Compound; Space group; System; Functional; Calculated band gap E_g [eV]
Sr2FeAsO6; I4/m; ferromagnetic; evGW@r2SCAN; 4.37